{"compound": "hydroxylated low-cristobalite SiO2(101) with 4.9 non-geminal silanols per nm²", "system": "etch step (*CH2)(*O)2SiF + H2O(g) → (*O)2SiF(OH) + *CH3 (H2O breaking the Si-C back bond; CH2 in place of one of the site's O neighbours), 1.63 nm² surface cell", "method": "r2SCAN+rVV10", "remark": "this method missed its lab check on barriers", "E_a from the adsorbed state [eV]": 2.41, "transition-state energy relative to the separated reactants [eV]": 1.81, "energy barrier for the back reaction [eV]": 1.94}
{"compound": "Cl/Si(001)-(2×1) with ε∥ = −3.0%", "system": "reaction GeH4(g) + Cl* → H* + GeH3Cl(g) (exchange with a surface group; the two bonds swap partners) at a surface Si atom, 2.22 nm² surface cell", "method": "RPBE//r2SCAN+rVV10", "remark": "not checked against measurements", "E_a from the adsorbed state [eV]": 2.24, "transition-state energy relative to the separated reactants [eV]": 2.32, "reverse barrier from the adsorbed products [eV]": 1.07}